{"formula": "Fe3Zn2B", "sg": "#213", "xc": "DFT-r2SCAN", "remark": "the magnetic order is undecided", "maximum magnetic moment on an individual atom [μB]": 2.40, "magnetization [T]": 1.20, "absolute DOS spin polarization at E_F [%]": 24}